Simulation summary

1. Ba2SrO3 (Cmcm): mBEEF (remark: doubtful) electron effective mass 0.66 electron masses
2. trigonal ZrTi4NbN6 (P3m1): PBEsol (remark: without LO-TO splitting) highest zone-center phonon 594 cm⁻¹
3. Mo3S4Se2 (P3m1), on the lattice of Zr3S4Se2: MS-PBEl density of states within about 0.2 eV of the Fermi level 0.636 states/eV per atom, spin polarisation near the Fermi level 99.99 %, largest spin moment on one atom 1.934 μB
4. Pd4CuGaP (P4/mmm): PBEsol density of states within about 0.2 eV of the Fermi level 0.424 states/eV per atom, shear modulus (Hill average) 58.87 GPa, Young's modulus (Hill average) 159.6 GPa, elastic constant C11 247.1 GPa, elastic constant C12 165.9 GPa, elastic constant C13 142.7 GPa
5. rhombohedral P2Te2S (R-3m): r2SCAN+D3(BJ) density 5.015 g/cm³, mean distance to the nearest neighbour 2.641 Å, lattice constant a 3.757 Å, lattice constant c 28.38 Å, mean distance from the P site to its 6 nearest neighbours 2.646 Å
6. PbHg3Se2Te2 (Cm): PET-OMat-S (machine-learned potential) shear modulus (Hill average) 9.50 GPa, Young's modulus (Hill average) 25.40 GPa, Poisson's ratio (Hill average) 0.337, longitudinal speed of sound in a polycrystal 2.282 km/s, transverse speed of sound in a polycrystal 1.131 km/s, elastic Debye temperature 116.5 K
7. trigonal YSc3In2N6 (P3m1): PBEsol formation energy -1.3 eV per atom
8. trigonal SrSn2Te3 (P-3m1): HSE06 elastic Debye temperature 213.1 K
9. cubic CuSnBi (F-43m), at 3 GPa: PBEsol (remark: without LO-TO splitting) highest zone-center phonon 125 cm⁻¹
10. NaLiO2 (P-6m2): r2SCAN (remark: doubtful: the cell and its end members may not have kept one structure) energy of mixing from LiO and NaO in the P-6m2 structure 181.1 meV/atom
11. tetragonal FrCdICl2 (P4/mmm): PET-MAD-S 1.6 (machine-learned potential) shear modulus (Hill average) 13.10 GPa, Young's modulus (Hill average) 34.29 GPa, highest zone-centre vibration of the computed cell 181.6 cm⁻¹, Poisson's ratio (Hill average) 0.309, longitudinal speed of sound in a polycrystal 3.009 km/s, transverse speed of sound in a polycrystal 1.583 km/s
12. rhombohedral NaAg2InCl6 (R3): PBEsol static dielectric constant 9
13. rhombohedral ScGa2AlO6 (R-3): r2SCAN lowest optical phonon at the zone centre (negative if imaginary) 140.3 cm⁻¹
14. tetragonal TiCu3 (P4/mmm): LDA (VWN) density of states within about 0.4 eV of the Fermi level 1.445 states/eV per atom, spin polarisation near the Fermi level 4.56 %, largest spin moment on one atom 0.217 μB
15. rhombohedral BeMn3Se4 (R3m), on the lattice of BeZn3Se4: SOGGA density of states within about 0.2 eV of the Fermi level 0.439 states/eV per atom, spin polarisation near the Fermi level -32.71 %, largest spin moment on one atom 4.197 μB
16. rhombohedral ordered Cd0.4Zn0.6O (R3m): LDA volume 13 Å³ per atom